First-principles data

| compound | system | method | remark | result |
|---|---|---|---|---|
| the aqueous cleavage of the Si-Ge bond of SiH2(OH)-Ge(SiH3)3 (a cluster model of SiGe) by HF | 3 further explicit waters, etchant at 1 mol/L, associative path | LC-ωPBE-D3(BJ)/SMD//B3LYP-D4 | this method missed its lab check | ΔG of the reactant complex vs. separated reactants (25 °C) 18.5 kJ mol⁻¹; free energy of TS1 with respect to the isolated reactants at 25 °C (Si–F formation with 2 H transfers) 53.0 kJ mol⁻¹; Gibbs free energy of the first intermediate (adduct) relative to the separated reactants at 25 °C 54.5 kJ mol⁻¹; G<sub>rel</sub> of intermediate 2 after bond scission and attachment of a new group to the center (25 °C, reference: separated reactants) 49.2 kJ mol⁻¹; free energy of the third activated complex (H transfer) relative to the sum of the individual reactant free energies at 25 °C 45.8 kJ mol⁻¹; product-complex free energy at 25 °C, referenced to the free reactants -61.0 kJ mol⁻¹ |
| aqueous cleavage of the B-N bond of B(OH)2-NHBH2 (a cluster model of boron nitride) by OH⁻ | plus 3 explicit H2O, etchant conc. 1 M, proceeding associatively | r2SCAN-D4/SMD//B3LYP-D4 | this method missed its lab check | ΔG of the reactant complex vs. separated reactants (25 °C) 0.6 kJ mol⁻¹; Gibbs energy of activation for TS1 measured from the separated reactants (B-O formation and H transfer, 25 °C) 40.0 kJ mol⁻¹; free energy of the adduct intermediate relative to the isolated reactants at 25 °C -4.7 kJ mol⁻¹; Gibbs free energy of TS2 (B–N bond cleavage with H transfer) relative to the separated reactants at 25 °C 65.5 kJ mol⁻¹; product-complex free energy at 25 °C, referenced to the free reactants -38.7 kJ mol⁻¹ |
| aqueous-phase Al–O bond breaking by the OH⁻ anion in aluminum silicate modeled by the Al(OH)<sub>2</sub>(H<sub>2</sub>O)-OSi(OH)<sub>3</sub> cluster | 3 further explicit waters, etchant at 1 mol/L | ωB97M-V/C-PCM//B3LYP-D4 | this method missed its lab check; includes the metal's uptake of water; the metal may hold too few waters; forms with a further bridge, which can be much lower, were left out | ΔG of the reactant complex vs. separated reactants (25 °C) -90.1 kJ mol⁻¹; product-complex free energy at 25 °C, referenced to the free reactants -70.9 kJ mol⁻¹ |
| Si-H bond breaking by aqueous OH⁻ etchant on silicon (SiH<sub>2</sub>(SiH<sub>3</sub>)-H cluster model) | plus 3 explicit H2O, etchant conc. 1 M, proceeding associatively | r2SCAN-D4/SMD//B3LYP-D4 | this method missed its lab check | ΔG of the reactant complex vs. separated reactants (25 °C) 28.2 kJ mol⁻¹; first transition-state free energy referenced to the reactants at infinite separation (silicon–oxygen bond formation, 25 °C) 48.7 kJ mol⁻¹; Gibbs free energy of the first intermediate (adduct) relative to the separated reactants at 25 °C 37.9 kJ mol⁻¹; free energy of the second transition state (Si–H bond breaking) relative to the isolated reactants at 25 °C 61.2 kJ mol⁻¹; G<sub>rel</sub> of intermediate 2 after bond scission and attachment of a new group to the center (25 °C, reference: separated reactants) 43.3 kJ mol⁻¹; product-complex free energy at 25 °C, referenced to the free reactants -63.1 kJ mol⁻¹ |
| the aqueous cleavage of the Ga-O bond of Ga(OH)2(H2O)-OGa(OH)2(H2O) (a cluster model of Ga2O3) by H3PO4 | 3 further explicit waters, etchant at 1 mol/L, a path on which the metal first binds the new group | ωB97M-V/C-PCM//B3LYP-D4 | this method missed its lab check; includes the metal's uptake of water; the metal may hold too few waters; forms with a further bridge, which can be much lower, were left out | ΔG of the reactant complex vs. separated reactants (25 °C) -4.2 kJ mol⁻¹; first transition-state free energy referenced to the reactants at infinite separation (gallium–oxygen bond formation, 25 °C) 2.6 kJ mol⁻¹; relative free energy of the pre-cleavage intermediate carrying a new non-aqua ligand on the metal (25 °C, sum of isolated reactants set to zero) -55.0 kJ mol⁻¹; free energy of the second transition state (Ga–O bond breaking) relative to the isolated reactants at 25 °C -10.2 kJ mol⁻¹; product-complex free energy at 25 °C, referenced to the free reactants -30.8 kJ mol⁻¹ |
| the aqueous cleavage of the In-As bond of In(OH)2(H2O)-AsH2 (a cluster model of InAs) by HCl | 3 further explicit waters, etchant at 1 mol/L, its parts already together, a path on which the metal first binds the new group | ωB97M-V/SMD//B3LYP-D4 | this method missed its lab check; includes the metal's uptake of water; the metal may hold too few waters | ΔG of the reactant complex vs. separated reactants (25 °C) -55.3 kJ mol⁻¹; first transition-state free energy referenced to the reactants at infinite separation (indium–chlorine bond formation, 25 °C) -39.1 kJ mol⁻¹; Gibbs free energy of the first intermediate (bond intact, new non-water ligand on the metal) relative to the separated reactants at 25 °C -75.8 kJ mol⁻¹; Gibbs free energy change from the isolated reactants to the second transition state (hydrogen transfer) at 25 °C 26.5 kJ mol⁻¹; G<sub>rel</sub> of intermediate 2 after coordination of a new non-water ligand to the metal and before bond cleavage (25 °C, reference: separated reactants) -25.0 kJ mol⁻¹; G<sub>rel</sub> of the 3rd TS (In-As bond-breaking step, T = 25 °C, zero at isolated reactants) -12.4 kJ mol⁻¹ |
| Si–O bond cleavage in Si(OSiH<sub>3</sub>)(OH)<sub>2</sub>-OH (a cluster model of SiO<sub>2</sub>) by HF<sub>2</sub>⁻ in aqueous solution | plus 3 explicit H2O, etchant conc. 1 M, proceeding associatively | ωB97M-V/SMD//B3LYP-D4 | this method missed its lab check | ΔG of the reactant complex vs. separated reactants (25 °C) 2.7 kJ mol⁻¹; Gibbs energy of activation for TS1 measured from the separated reactants (Si-F formation and H transfer, 25 °C) 46.1 kJ mol⁻¹; Gibbs free energy of the first intermediate (adduct) relative to the separated reactants at 25 °C 28.2 kJ mol⁻¹; free energy of the second transition state (2 hydrogen transfers) with respect to the isolated reactants at 25 °C 39.7 kJ mol⁻¹; Gibbs free energy change from the separated reactants to the second intermediate, an adduct, at 25 °C 26.3 kJ mol⁻¹; G<sub>rel</sub> of the 3rd TS (Si-O bond-breaking step, T = 25 °C, zero at isolated reactants) 28.9 kJ mol⁻¹ |
| Si-H bond cleavage in Si(OSiH<sub>3</sub>)<sub>3</sub>-H (cluster model of Si native oxide) by aqueous OH⁻ | plus 3 explicit H2O, etchant conc. 1 M, proceeding associatively | LC-ωPBE-D3(BJ)/SMD//B3LYP-D4 | this method missed its lab check | ΔG of the reactant complex vs. separated reactants (25 °C) 41.6 kJ mol⁻¹; Gibbs energy of activation for TS1 measured from the separated reactants (Si-O formation and H transfer, 25 °C) 48.2 kJ mol⁻¹; Gibbs free energy of the first intermediate (adduct) relative to the separated reactants at 25 °C 8.9 kJ mol⁻¹; free energy of the second transition state (Si–H bond breaking) relative to the isolated reactants at 25 °C 51.9 kJ mol⁻¹; G<sub>rel</sub> of intermediate 2 after bond scission and attachment of a new group to the center (25 °C, reference: separated reactants) 30.1 kJ mol⁻¹; ΔG(separated reactants → TS3) at 25 °C with 2 H transfers in TS3 34.8 kJ mol⁻¹ |
| aqueous hydrolysis of the Si-N bond of Si(OH)<sub>3</sub>-N(SiH<sub>3</sub>)<sub>2</sub> (Si3N4 cluster model) assisted by F⁻ | microsolvated by 3 additional H2O, c(etchant) = 1 mol/L, direct path without an adduct | ωB97M-V/SMD//B3LYP-D4 | this method missed its lab check | ΔG of the reactant complex vs. separated reactants (25 °C) 5.2 kJ mol⁻¹; free-energy barrier from the separated reactants for Si–O bond formation and Si–N bond cleavage with hydrogen transfer at 25 °C 95.7 kJ mol⁻¹; product-complex free energy at 25 °C, referenced to the free reactants -21.5 kJ mol⁻¹ |
| Si-H cleavage by HF<sub>2</sub>⁻(aq) in SiF<sub>3</sub>-H | plus 3 explicit H2O, etchant conc. 1 M, proceeding associatively | PBE0-D3(BJ)/SMD//B3LYP-D4 | this method missed its lab check | ΔG of the reactant complex vs. separated reactants (25 °C) 32.4 kJ mol⁻¹; Gibbs free energy of the first intermediate (adduct) relative to the separated reactants at 25 °C -19.2 kJ mol⁻¹; Gibbs free energy of TS2 (Si–F bond formation and 2 H transfers) relative to the separated reactants at 25 °C 4.8 kJ mol⁻¹; Gibbs free energy change from the separated reactants to the second intermediate, an adduct, at 25 °C -5.7 kJ mol⁻¹; Gibbs energy of the third transition state relative to the separated reactants (Si-H breaks and H transfer, 25 °C) 4.0 kJ/mol; product-complex free energy at 25 °C, referenced to the free reactants -118.2 kJ mol⁻¹ |
| aqueous cleavage of the Hf-O bond of Hf(OH)3-OAl(OH)2(H2O) (a cluster model of doped or mixed HfO2) by HCl | 3 additional explicit water molecules, 1 M preassociated etchant, incoming ligand binds to the metal first | ωB97M-V/SMD//B3LYP-D4 | this method missed its lab check; includes the metal's uptake of water; the metal may hold too few waters; forms with a further bridge, which can be much lower, were left out | ΔG of the reactant complex vs. separated reactants (25 °C) -103.6 kJ mol⁻¹; first transition-state free energy referenced to the reactants at infinite separation (hafnium–chlorine bond formation, 25 °C) -72.9 kJ mol⁻¹; relative free energy of the pre-cleavage intermediate carrying a new non-aqua ligand on the metal (25 °C, sum of isolated reactants set to zero) -110.3 kJ mol⁻¹; free energy of the second transition state (Hf–O bond breaking) relative to the isolated reactants at 25 °C -53.8 kJ mol⁻¹; product-complex free energy at 25 °C, referenced to the free reactants -99.1 kJ mol⁻¹ |
| Ga–As bond scission in aqueous Ga(OH)<sub>2</sub>(H<sub>2</sub>O)-AsH<sub>2</sub>, a molecular model of GaAs, by H2O with the aid of NH<sub>3</sub> | extra explicit H2O: 3, etchant: 1 mol/L, reaction type: hydrolysis | LC-ωPBE-D3(BJ)/SMD//B3LYP-D4 | this method missed its lab check; includes the metal's uptake of water; the metal may hold too few waters | ΔG of the reactant complex vs. separated reactants (25 °C) -19.5 kJ mol⁻¹; Gibbs free energy of the first transition state (H transfer) relative to the separated reactants at 25 °C 50.1 kJ mol⁻¹; product-complex free energy at 25 °C, referenced to the free reactants -19.1 kJ mol⁻¹ |
| Si–O bond scission by H<sub>3</sub>PO<sub>4</sub> in water for the SiH(OH)<sub>2</sub>–OSiH<sub>3</sub> cluster model of hydrogen silsesquioxane (HSQ) | plus 3 explicit H2O, etchant conc. 1 M, proceeding associatively | LC-ωPBE-D3(BJ)/SMD//B3LYP-D4 | this method missed its lab check | ΔG of the reactant complex vs. separated reactants (25 °C) 18.7 kJ mol⁻¹; first transition-state free energy referenced to the reactants at infinite separation (silicon–oxygen bond formation, 25 °C) 54.7 kJ mol⁻¹; Gibbs free energy of the first intermediate (adduct) relative to the separated reactants at 25 °C 45.9 kJ mol⁻¹; Gibbs free energy change from the isolated reactants to the second transition state (hydrogen transfer) at 25 °C 65.7 kJ mol⁻¹; Gibbs free energy change from the separated reactants to the second intermediate, an adduct, at 25 °C 66.2 kJ mol⁻¹; G<sub>rel</sub> of the 3rd TS (Si-O bond-breaking step, T = 25 °C, zero at isolated reactants) 70.2 kJ mol⁻¹ |
| Si–O bond-breaking reaction of the OH⁻ anion with the hafnium silicate cluster Si(OH)<sub>3</sub>-OHf(OH)<sub>3</sub> in water | plus 3 explicit H2O, etchant conc. 1 M, proceeding associatively | PBE0-D3(BJ)/SMD//B3LYP-D4 | this method missed its lab check; includes the metal's uptake of water; the metal may hold too few waters; forms with a further bridge, which can be much lower, were left out | ΔG of the reactant complex vs. separated reactants (25 °C) -70.5 kJ mol⁻¹; first transition-state free energy referenced to the reactants at infinite separation (silicon–oxygen bond formation, 25 °C) 14.3 kJ mol⁻¹; Gibbs free energy of the first intermediate (adduct) relative to the separated reactants at 25 °C 2.2 kJ mol⁻¹; Gibbs free energy change from the separated reactants to the second intermediate, an adduct, at 25 °C -17.3 kJ mol⁻¹; G<sub>rel</sub> of the 3rd TS (Si-O bond-breaking step, T = 25 °C, zero at isolated reactants) -3.2 kJ mol⁻¹; product-complex free energy at 25 °C, referenced to the free reactants -55.1 kJ mol⁻¹ |
| Si–O bond cleavage at SiF<sub>2</sub>-O in the SiF<sub>2</sub>O(SiH<sub>2</sub>O)<sub>2</sub> ring (a cluster model of strained SiO<sub>2</sub>) by H<sub>3</sub>PO<sub>4</sub> in aqueous solution | plus 3 explicit H2O, etchant conc. 1 M, proceeding associatively | PBE0-D3(BJ)/SMD//B3LYP-D4 | this method missed its lab check | ΔG of the reactant complex vs. separated reactants (25 °C) 27.4 kJ mol⁻¹; Gibbs free energy of the first intermediate (adduct) relative to the separated reactants at 25 °C 35.3 kJ mol⁻¹; Gibbs free energy change from the isolated reactants to the second transition state (hydrogen transfer) at 25 °C 40.7 kJ mol⁻¹; Gibbs free energy change from the separated reactants to the second intermediate, an adduct, at 25 °C 42.9 kJ mol⁻¹; G<sub>rel</sub> of the 3rd TS (Si-O bond-breaking step, T = 25 °C, zero at isolated reactants) 46.9 kJ mol⁻¹; product-complex free energy at 25 °C, referenced to the free reactants 4.3 kJ mol⁻¹ |
| ethylenediamine-assisted hydrolysis of the Si–N bond in the silicon nitride cluster model Si(NH<sub>2</sub>)<sub>3</sub>-NHSiH<sub>3</sub> in aqueous solution | plus 3 explicit H2O, etchant conc. 1 M, proceeding associatively | ωB97M-V/SMD//B3LYP-D4 | this method missed its lab check | ΔG of the reactant complex vs. separated reactants (25 °C) 17.4 kJ mol⁻¹; first transition-state free energy referenced to the reactants at infinite separation (silicon–oxygen bond formation, 25 °C) 65.7 kJ mol⁻¹; Gibbs free energy of the first intermediate (adduct) relative to the separated reactants at 25 °C 62.6 kJ mol⁻¹; Gibbs free energy change from the isolated reactants to the second transition state (hydrogen transfer) at 25 °C 65.0 kJ mol⁻¹; Gibbs free energy change from the separated reactants to the second intermediate, an adduct, at 25 °C 59.3 kJ mol⁻¹; free energy of the third activated complex (H transfer) relative to the sum of the individual reactant free energies at 25 °C 59.8 kJ mol⁻¹ |
| aqueous hydrolysis of the silicon model compound Si(SiH<sub>3</sub>)<sub>2</sub>(OH)-SiH<sub>3</sub> at the Si-Si bond | associative route in pure H₂O, 3 explicit waters in addition to the reactants | ωB97M-V/C-PCM//B3LYP-D4 | this method missed its lab check | ΔG of the reactant complex vs. separated reactants (25 °C) 14.8 kJ mol⁻¹; free energy of TS1 with respect to the isolated reactants at 25 °C (Si–O formation with 2 H transfers) 102.3 kJ mol⁻¹; free energy of the adduct intermediate relative to the isolated reactants at 25 °C 104.2 kJ mol⁻¹; ΔG(25 °C) for separated reactants → TS2 (2 H transfers accompanying Si–Si cleavage) 115.5 kJ mol⁻¹; product-complex free energy at 25 °C, referenced to the free reactants -73.1 kJ mol⁻¹ |
| the aqueous cleavage of the Nb-N bond of NbO(OH)2-NHNbO(OH)2 (a cluster model of the oxidised surface of a nitride of Nb) by acid hydrolysis with H3O⁺ | 3 further explicit waters, etchant at 1 mol/L, hydrolysis | r2SCAN-D4/SMD//B3LYP-D4 | this method missed its lab check; includes the metal's uptake of water; the metal may hold too few waters; forms with a further bridge, which can be much lower, were left out | ΔG of the reactant complex vs. separated reactants (25 °C) -57.4 kJ mol⁻¹; product-complex free energy at 25 °C, referenced to the free reactants -100.6 kJ mol⁻¹ |
| F⁻-induced Ge–H bond scission in the SiGe model cluster Ge(SiH<sub>3</sub>)F<sub>2</sub>–H in water | plus 3 explicit H2O, etchant conc. 1 M, proceeding associatively | ωB97M-V/C-PCM//B3LYP-D4 | this method missed its lab check | ΔG of the reactant complex vs. separated reactants (25 °C) 29.4 kJ mol⁻¹; free energy of the adduct intermediate relative to the isolated reactants at 25 °C -4.7 kJ mol⁻¹; Gibbs energy of the second transition state relative to the separated reactants (Ge-O forms, Ge-H breaks and 3 H transfers, 25 °C) 130.3 kJ/mol; product-complex free energy at 25 °C, referenced to the free reactants -41.1 kJ mol⁻¹ |
| aqueous oxidation of the Si-H bond of Si(SiH3)3-H (a cluster model of silicon) by H2O2 with F⁻ | 3 additional explicit water molecules, 1 M preassociated etchant, stepwise oxidation | LC-ωPBE-D3(BJ)/SMD//B3LYP-D4 | this method missed its lab check | ΔG of the reactant complex vs. separated reactants (25 °C) 29.1 kJ mol⁻¹; first transition-state free energy referenced to the reactants at infinite separation (silicon–fluorine bond formation, 25 °C) 78.3 kJ mol⁻¹; free energy of the adduct intermediate relative to the isolated reactants at 25 °C 60.0 kJ mol⁻¹; ΔG(TS2) vs. separated reactants (O–H formation, Si–H and O–O scission, H transfer, 25 °C) 151.9 kJ mol⁻¹; product-complex free energy at 25 °C, referenced to the free reactants -381.1 kJ mol⁻¹ |
| aqueous cleavage of the Si-O bond of SiF-O at a corner of the cage Si4O6, whose other corners bear H (a cluster model of SiO2) by water | associative route in pure H₂O, 3 explicit waters in addition to the reactants | PBE0-D3(BJ)/SMD//B3LYP-D4 | this method missed its lab check | ΔG of the reactant complex vs. separated reactants (25 °C) 24.6 kJ mol⁻¹; first transition-state free energy referenced to the reactants at infinite separation (silicon–oxygen bond formation, 25 °C) 32.6 kJ mol⁻¹; Gibbs free energy of the first intermediate (adduct) relative to the separated reactants at 25 °C 12.6 kJ mol⁻¹; Gibbs free energy change from the isolated reactants to the second transition state (hydrogen transfer) at 25 °C 20.1 kJ mol⁻¹; Gibbs free energy change from the separated reactants to the second intermediate, an adduct, at 25 °C 18.3 kJ mol⁻¹; product-complex free energy at 25 °C, referenced to the free reactants -72.2 kJ mol⁻¹ |
| aqueous cleavage of the In-O bond of In(OH)2(H2O)-OGa(OH)2(H2O) (a cluster model of an oxide of In, Ga, Zn or Sn, such as IGZO or ITO) by HCl | 3 additional explicit water molecules, 1 M preassociated etchant, incoming ligand binds to the metal first | ωB97M-V/SMD//B3LYP-D4 | this method missed its lab check; includes the metal's uptake of water; the metal may hold too few waters; forms with a further bridge, which can be much lower, were left out | ΔG of the reactant complex vs. separated reactants (25 °C) -97.4 kJ mol⁻¹; first transition-state free energy referenced to the reactants at infinite separation (indium–chlorine bond formation, 25 °C) -58.8 kJ mol⁻¹; relative free energy of the pre-cleavage intermediate carrying a new non-aqua ligand on the metal (25 °C, sum of isolated reactants set to zero) -113.6 kJ mol⁻¹; free energy of the second transition state (In–O bond breaking) relative to the isolated reactants at 25 °C -76.7 kJ mol⁻¹; product-complex free energy at 25 °C, referenced to the free reactants -81.3 kJ mol⁻¹ |
| the aqueous oxidation of the Ge-Si bond of Ge(SiH3)(OH)2-SiH3 (a cluster model of SiGe) by peracetic acid | 3 further explicit waters, etchant at 1 mol/L, multistep oxidation | PBE0-D3(BJ)/SMD//B3LYP-D4 | this method missed its lab check | ΔG of the reactant complex vs. separated reactants (25 °C) 13.7 kJ mol⁻¹; free energy of TS1 with respect to the isolated reactants at 25 °C (Ge–O formation with 3 H transfers) 63.0 kJ mol⁻¹; Gibbs free energy of the first intermediate (adduct) relative to the separated reactants at 25 °C 29.0 kJ mol⁻¹; Gibbs energy of the second transition state relative to the separated reactants (Si-O forms and Ge-O breaks, 25 °C) 73.5 kJ/mol; Gibbs energy of the second intermediate relative to the separated reactants (with the bond whole, 25 °C) 58.5 kJ/mol; Gibbs energy of the third transition state relative to the separated reactants (Ge-O forms, Ge-Si breaks, O-O breaks and 2 H transfers, 25 °C) 68.6 kJ/mol |
| SiH<sub>2</sub>(OH)-Si(GeH<sub>3</sub>)<sub>3</sub>/F⁻ etch reaction (SiGe cluster model, Si-Si bond breaking, aqueous) | plus 3 explicit H2O, etchant conc. 1 M, proceeding associatively | LC-ωPBE-D3(BJ)/SMD//B3LYP-D4 | this method missed its lab check | ΔG of the reactant complex vs. separated reactants (25 °C) 30.7 kJ mol⁻¹; first transition-state free energy referenced to the reactants at infinite separation (silicon–fluorine bond formation, 25 °C) 49.0 kJ mol⁻¹; Gibbs free energy of the first intermediate (adduct) relative to the separated reactants at 25 °C 38.0 kJ mol⁻¹; G<sub>rel</sub> of intermediate 2 after bond scission and attachment of a new group to the center (25 °C, reference: separated reactants) 48.1 kJ mol⁻¹; free energy of the third activated complex (H transfer) relative to the sum of the individual reactant free energies at 25 °C 52.4 kJ mol⁻¹; product-complex free energy at 25 °C, referenced to the free reactants -31.4 kJ mol⁻¹ |
| the aqueous cleavage of the Si-Si bond of SiH(SiH3)2-SiH3 (a cluster model of silicon) by water | 3 further explicit waters, in pure water, direct path with no adduct | r2SCAN-D4/SMD//B3LYP-D4 | this method missed its lab check | ΔG of the reactant complex vs. separated reactants (25 °C) 21.5 kJ mol⁻¹; G<sub>rel</sub> of TS1 (Si-O formation, Si-Si scission, H transfer, T = 25 °C, isolated reactants as zero) 138.1 kJ mol⁻¹; G<sub>rel</sub> of the intermediate after bond scission and attachment of a new group to the center (25 °C, reference: separated reactants) 124.5 kJ mol⁻¹; product-complex free energy at 25 °C, referenced to the free reactants -23.9 kJ mol⁻¹ |
| Sn–O hydrolysis (cluster: Sn(OH)<sub>3</sub>-OSn(OH)<sub>3</sub>, model for: SnO<sub>2</sub>, reagent and solvent: water) | neat H₂O, hydrolytic route, 2 added explicit H₂O | r2SCAN-D4/SMD//B3LYP-D4 | this method missed its lab check; includes the metal's uptake of water; the metal may hold too few waters; forms with a further bridge, which can be much lower, were left out | ΔG of the reactant complex vs. separated reactants (25 °C) -84.8 kJ mol⁻¹; product-complex free energy at 25 °C, referenced to the free reactants -43.8 kJ mol⁻¹ |
| Si–Ge bond oxidation by aqueous H<sub>2</sub>O<sub>2</sub>/NH<sub>3</sub> in the SiH<sub>2</sub>(GeH<sub>3</sub>)-GeH<sub>3</sub> cluster model of SiGe | 3 additional explicit water molecules, 1 M preassociated etchant, stepwise oxidation | PBE0-D3(BJ)/SMD//B3LYP-D4 | this method missed its lab check | ΔG of the reactant complex vs. separated reactants (25 °C) 27.0 kJ mol⁻¹; first transition-state free energy referenced to the reactants at infinite separation (silicon–oxygen bond formation, 25 °C) 61.5 kJ mol⁻¹; free energy of the adduct intermediate relative to the isolated reactants at 25 °C 51.2 kJ mol⁻¹; Gibbs energy of the second transition state relative to the separated reactants (Ge-O forms, Si-Ge breaks, O-O breaks and 2 H transfers, 25 °C) 81.2 kJ/mol; product-complex free energy at 25 °C, referenced to the free reactants -375.4 kJ mol⁻¹ |
| the aqueous cleavage of the Si-H bond of Si(SiH3)3-H (a cluster model of silicon) by water (helped by F⁻) | 3 further explicit waters, etchant at 1 mol/L, associative path | LC-ωPBE-D3(BJ)/SMD//B3LYP-D4 | this method missed its lab check | ΔG of the reactant complex vs. separated reactants (25 °C) 30.0 kJ mol⁻¹; free energy of TS1 with respect to the isolated reactants at 25 °C (Si–O formation with 2 H transfers) 110.4 kJ mol⁻¹; free energy of the adduct intermediate relative to the isolated reactants at 25 °C 101.2 kJ mol⁻¹; ΔG‡ of TS2 (Si–H scission with H transfer, 25 °C) measured from the separated reactants 142.4 kJ mol⁻¹; product-complex free energy at 25 °C, referenced to the free reactants -14.5 kJ mol⁻¹ |
| reaction in which OH⁻ cleaves the Zr–N bond of Zr(OH)<sub>3</sub>-NH<sub>2</sub>, a model fragment of an oxidised zirconium nitride surface, in an aqueous medium | extra explicit H2O: 3, etchant: 1 mol/L, reaction type: hydrolysis | ωB97M-V/SMD//B3LYP-D4 | this method missed its lab check; includes the metal's uptake of water; the metal may hold too few waters | ΔG of the reactant complex vs. separated reactants (25 °C) -127.9 kJ mol⁻¹; ΔG‡ (Zr–N cleavage, 25 °C, vs. separated reactants) -88.0 kJ mol⁻¹; product-complex free energy at 25 °C, referenced to the free reactants -116.3 kJ mol⁻¹ |
| W-O hydrolysis step in acidic wet etching of WO<sub>3</sub> (modeled by the WO<sub>2</sub>(OH)-OWO<sub>2</sub>OH cluster) with aqueous H<sub>3</sub>O⁺ | extra explicit H2O: 3, etchant: 1 mol/L, reaction type: hydrolysis | PBE0-D3(BJ)/SMD//B3LYP-D4 | this method missed its lab check; probably too high, as the hydronium must stay beside the bond; includes the metal's uptake of water; the metal may hold too few waters; forms with a further bridge, which can be much lower, were left out | ΔG of the reactant complex vs. separated reactants (25 °C) 3.7 kJ mol⁻¹; ΔG‡ (W–O cleavage, 25 °C, vs. separated reactants) 52.1 kJ mol⁻¹; product-complex free energy at 25 °C, referenced to the free reactants 25.5 kJ mol⁻¹ |
| the aqueous oxidation of the Ge-H bond of Ge(SiH3)(OH)2-H (a cluster model of SiGe) by HO2⁻ | 3 further explicit waters, etchant at 1 mol/L, one-step oxidation | ωB97M-V/C-PCM//B3LYP-D4 | this method missed its lab check | ΔG of the reactant complex vs. separated reactants (25 °C) 10.0 kJ mol⁻¹; product-complex free energy at 25 °C, referenced to the free reactants -374.8 kJ mol⁻¹ |
| nucleophilic cleavage of the Ge–H bond in Ge(GeH<sub>3</sub>)(OH)<sub>2</sub>–H (a cluster model for Ge) by the F⁻ anion in aqueous media | plus 3 explicit H2O, etchant conc. 1 M, proceeding associatively | ωB97M-V/SMD//B3LYP-D4 | this method missed its lab check | ΔG of the reactant complex vs. separated reactants (25 °C) 29.4 kJ mol⁻¹; first transition-state free energy referenced to the reactants at infinite separation (germanium–fluorine bond formation, 25 °C) 49.2 kJ mol⁻¹; Gibbs free energy of the first intermediate (adduct) relative to the separated reactants at 25 °C 42.3 kJ mol⁻¹; free energy of the second transition state (Ge–H bond breaking) relative to the isolated reactants at 25 °C 133.5 kJ mol⁻¹; G<sub>rel</sub> of intermediate 2 after bond scission and attachment of a new group to the center (25 °C, reference: separated reactants) 133.1 kJ mol⁻¹; ΔG(separated reactants → TS3) at 25 °C with 2 H transfers in TS3 146.3 kJ mol⁻¹ |